Computed values

When the arsenic-silicon pair (As_Ge–Si_Ge) in argutite (GeO2) (charge state -1) is calculated with DFT-r2SCAN, the Bader charge of Ge (one atom 4.3 Å from the defect's centre) is 2.57 e and the Bader charge of Ge (one atom 4.4 Å from the defect's centre) is 2.59 e. We ran DFT-r2SCAN on one excess Ge atom in NiSi2 (nickel silicide) in Fm-3m (in a Si site, the original Si pushed off it) and found that its Bader charge of Ge is 0.00 e, its magnetic moment of Ge is 0 μB, its relaxation volume is 29.9 Å³, its shortest Ge-Ni distance is 2.37 Å and its shortest Ge-Si distance is 2.39 Å. We ran r2SCAN on r2SCAN+rVV10 geometries on a surface Ge atom (bonded to 3 Ge, and to N of the adsorbate; 0.6 Å below the adsorbate-free surface's top heavy atom) beside intact adsorbed HNMe2 on bare Ge(100), with buckled dimers (p(2×2)) (coverage 0.78 per nm²) and found that its Bader charge of Ge (ground state) is 0.26 e and its Bader charge of Ge (with the core hole, counting its charge) is 0.06 e.